DFT results

| formula | symmetry | case | functional | remark | result |
|---|---|---|---|---|---|
| aqueous half-reaction [MoOF3(OH)2]²⁻ + H⁺ + e⁻ ⇌ [MoF3(OH)3]²⁻ | - | - | PBE0-D3(BJ)/SMD//B3LYP-D4 with 12 explicit outer waters | the method's mean absolute error on like measurements is 0.19 V; a species may have a lower form | E° vs SHE -0.21 V |
| substitutional Ru on one Al site 2.3 Å below the Al-terminated θ-CuAl2(001) surface | - | - | rev-vdW-DF2 | - | signed vertical distance of Ru above the clean slab's top atoms -2.52 Å; Ru offset from the lattice site 0.43 Å; d_min(Ru–Al) 2.45 Å; d_min(Ru–Cu) 2.68 Å; atoms-in-molecules (AIM) charge of ruthenium -1.67 e; largest host-lattice atomic displacement u_max 0.43 Å |
| otherwise H-terminated Si(110) | - | reaction GeCl2(g) → GeCl2* (addition to dangling bonds; the Ge atom bridges the two sites) at two bonded surface atoms (bare Ge and bare Ge), A = 1.25 nm² per surface cell | r2SCAN+rVV10 | not checked against measurements; one of the step's bonds has already formed | ΔE_ads before reaction (negative if bound) -0.91 eV |
| CH2C(CH2)N adsorbed on the Ni/Si-terminated NiSi(111) surface | - | - | r2SCAN+rVV10//rev-vdW-DF2 | the same calculation in rev-vdW-DF2 missed its lab check; the surface itself rearranges | formation energy relative to CH4(g), NH3(g) and H2(g) 2.09 eV |
| the gas-phase reaction AuMe(PEt3) → AuMe + PEt3 | - | - | ωB97M-V//PBE0-D3(BJ) | this method missed its lab check | DH_298 (bond dissociation enthalpy) 198.9 kJ/mol; Gibbs energy change on reaction at 298 K and 1 bar 154 kJ/mol; Gibbs energy change on reaction at 500 K and 1 bar 120 kJ/mol; Gibbs energy change on reaction at 700 K and 1 bar 88 kJ/mol |
| free pair of neutral technetium and iridium atoms | - | lowest state identified, spin-unrestricted SCF | scalar-relativistic r2SCAN | - | ⟨S²⟩(R = 1.4 Å) 2.01; ⟨S²⟩(R = 1.5 Å) 2.01; ⟨S²⟩(R = 1.6 Å) 2.01; ⟨S²⟩(R = 1.8 Å) 2.01; ⟨S²⟩(R = 2 Å) 6.06 |
| substitutional Hf on the Al site at the 180° domain wall lying in the (10-10) plane of wurtzite AlN | - | IDB* (zigzag), biaxial (0001) strain of -2%, defect charge state +1, areal density on the wall 1/(92 Å²), wall motion with no bowing or kinks allowed | LDA on r2SCAN+rVV10 geometries | not checked against measurements; uncorrected for its images' field, which can attract the wall | migration barrier for the domain-wall step through the defect, easier direction 3.376 eV; energy barrier for the domain wall to step through the defect in the harder direction 3.498 eV; maximum cumulative energy rise as the domain wall passes the defect, easier direction 3.764 eV; overall energy barrier for the domain wall to pass the defect, harder direction 3.773 eV |
| O-vacancy defect near the interface between GeO2 and Ge(001) | - | 0.6 Å into the amorphous GeO2 from interface 1, total charge 0, reaction: Ge-Ge + H2 → Ge-H + H-Ge | HISS | one path at one site in one model; the bonds that change differ from those named; may include a change elsewhere in the stack; not checked against measurements | forward activation energy 1.30 eV; barrier height for the reverse reaction 2.23 eV; reaction energy -0.93 eV |
| reaction Ti(CH3CH(CH3)O)3(CH3C(CH3)O)* → Ti(CH3CH(CH3)O)3* + CH3C(CH3)O* on Si-terminated C49-TiSi2(021) (axes a < c < b) | - | - | RPBE//rev-vdW-DF2 | the barrier may be too low, as DFT didn't follow the whole path | forward barrier Ea,fwd, referenced to the adsorbed reactant 1.71 eV |
| aqueous cleavage of the Si-O bond of Si(OH)2(O⁻)-OSiH3 (a cluster model of SiO2 in an alkali) by water | - | neat H₂O, associative path, 3 added explicit H₂O | LC-ωPBE-D3(BJ)/SMD//B3LYP-D4 | this method missed its lab check; the change with temperature is unreliable | log₁₀(k_TST/s⁻¹) per bond (pure H₂O, 80 °C) 4.2; log₁₀(k_TST/s⁻¹) per bond (pure H₂O, 160 °C) 5.5 |
| β-phase Si3N4 (0001) surface with areal densities of 6.0 NH2/nm² and 6.0 NH/nm² | - | band of the N-H stretch of hydrogen-bonded NH2 bonded to two Si (the lower in wavenumber of 2 such; one mode per cell) at the reacting site after the step N-H* + MoF6 → N-MoF5* + HF, in-plane cell area of 1.5 nm² | rev-vdW-DF2 | such values missed their lab check in r2SCAN+rVV10; the product may have lower forms | harm. freq. 2795 1/cm |
| Co at the Σ9 (114)[1-10] symmetric tilt grain boundary in bcc W | - | one solute atom per 0.85 nm² | DFT-PBEsol | the same calculation in r2SCAN missed its lab check | solute binding energy at the most stable site relative to a substitutional site in bulk W, negative if bound -1.68 eV |
| O vacancy that has trapped two H in amorphous In–Ga–Zn oxide of composition In:Ga:Zn = 2:1:2 | - | - | HSE06 (relaxed in HSE06) | a learned potential made the glass; not checked against measurements | lowest single-hop barrier, standard deviation over sites (q = 0, H moves among the metals) 0.16 eV |
| zinc blende gallium arsenide | F-43m, #216 | Rh replacing Ga, Δμi = 0 for all elements, relative to the elemental phases | DFT-HSE06 | a hybrid suits this metal reservoir poorly; not checked against measurements | formation energy ΔEf with the Fermi level at the center of the bandgap 1.71 eV; equilibrium charge state for a mid-gap Fermi level 0.00 e; E_form at the VBM (q = +1) 1.34 eV; E_form at the VBM (q = 0) 1.71 eV; E_form at the VBM (q = -1) 2.56 eV; E_form at the VBM (q = -2) 3.85 eV |
| Cu at the Σ13 (510) symmetric tilt grain boundary about [001] in bcc Mo | - | area per solute atom of 0.76 nm² | DFT-r2SCAN | only its sign was checked against measurements | Rice-Wang change in cleavage work per impurity atom (negative when embrittling), impurity at its minimum-energy site on either cleaved surface -0.84 eV; solute-induced change in work of separation, with the solute at its most stable site on either fracture surface -0.18 J m-2 |
| t-HfO2 (P42/nmc) with 3.12% N on the anion sites and 1.56% compensating O vacancies (per O site) | - | in-plane lattice fixed to that of the (001)-oriented polar phase under +2% biaxial strain, own lowest-energy orientation, Hf32O61N2 supercell | r2SCAN+rVV10 | not checked against measurements; the tetragonal cell is distorted, and is tetragonal only on average | calculated band-gap energy (counting any defect levels) 4.25 eV |